Calculated properties

According to r2SCAN meta-GGA, a neutral magnesium antisite on the aluminum site (site 1 of 4) in Al8LaMg3 (P3, #143) (36-atom host supercell) has a mean outward displacement of first-shell atoms from the defect site of 0.053 angstrom and a maximum displacement of a host atom from its unrelaxed position of 0.093 angstrom.

At the DFT (PBEsol) level, the (11-20) surface of CsZnAs (P-6m2) (4.2 Å film) shows an EA of 1.7 eV.

According to mBEEF, the (10-10) face of Ga2Pd2ScLa (P-3m1, #164) (thickness t = 11.5 Å) has an electron work function of 4.4 eV.

According to r²SCAN+rVV10, KZnP (P-6m2) has an E_f of -0.6 eV per atom.

At the EAM (force field) level, PtCo2Fe (I-4m2, #119) shows a Voigt–Reuss–Hill shear modulus of 46.59 GPa, a Hill Young's modulus EH of 129.0 GPa, a second-order elastic constant C11 of 221.9 GPa, a second-order elastic constant C12 of 165.7 GPa, a second-order elastic constant C13 of 177.1 GPa and a second-order elastic constant C33 of 196.4 GPa.

According to HSE06 hybrid DFT, the (100) surface of YCo2BGe (I4mm) (5.6 Å film) has a computed E_gap of 0.0 eV.

At the MACE-MPA-0 (machine-learned potential) level, Ga2In6As4SbP3 (Fmm2, #42) shows an E_f of -0.2 eV per atom.

According to PET-MAD-S 1.6 (machine-learned potential), Cu5Sc (F-43m, #216) has a Voigt–Reuss–Hill shear modulus of 54.04 GPa, a Hill Young's modulus EH of 140.0 GPa, a second-order elastic constant C11 of 171.7 GPa, a second-order elastic constant C12 of 85.06 GPa, a second-order elastic constant C44 of 62.65 GPa and a ν_VRH of 0.295.

At the DFT (PBEsol) level, a neutral calcium monovacancy in Ir2ZrCa (P4/mmm, #123) (32-atom host supercell) shows a DOS near EF (about ±0.4 eV) of 0.390 states/eV per atom.

According to DFT (PBEsol), a copper dopant on a nickel site (site 1 of 5) in Ni14MnMo (P4/mmm, #123) (1 of 28 replaced) has a substitution energy E_sub of -0.1 eV.

According to HISS+SOC, Zn3SnS4 (P-43m, #215) has a me* of 0.63 m_e.

At the r²SCAN+rVV10 level, AlIn6P5Sb2 (R3m, #160) shows an E_f of -0.3 eV per atom.